DFT results

With r²SCAN+rVV10, we obtain for the reaction Si-N + HCl → Si-Cl + H-N of one molecule with one Si-N bond in silicon-rich hydrogenated amorphous silicon nitride (SiN:H) with 13% H (modelled as Si52N56H16) (at one 1.73 Å bond picked as typical, with the attacked Si bonded to 1 H, 2 N and 1 Si, and the leaving N to 3 Si at angles of 108° and 127° to the bond, at the transition state) (remark: the glass is a bond-switching model; the highest of 2 saddles; the attacked bond doesn't fully break; a higher saddle may lie on the way) a distance from the attacked Si to the leaving N of 1.98 Å, a distance from the attacked Si to the molecule's Cl of 2.42 Å, a distance from the molecule's Cl to the transferred H of 2.02 Å and a distance from the leaving N to the transferred H of 1.04 Å.

Calculations on the reaction Si-N + HBr → Si-Br + H-N of one molecule with one Si-N bond in amorphous SiOCN with 11 at.% H (Si40O40N18C10H14 model) (with the molecule sitting by a typical 1.73 Å bond, before it reacts, whose attacked Si has 3 O and 1 N neighbours and whose leaving N has 3 Si neighbours at 115° and 122° to the bond) with r²SCAN+rVV10 (remark: the glass is a bond-switching model) yield a distance from the attacked Si to the leaving N of 1.73 Å, a distance from the attacked Si to the molecule's Br of 4.32 Å, a distance from the molecule's Br to the transferred H of 1.45 Å and a distance from the leaving N to the transferred H of 4.34 Å.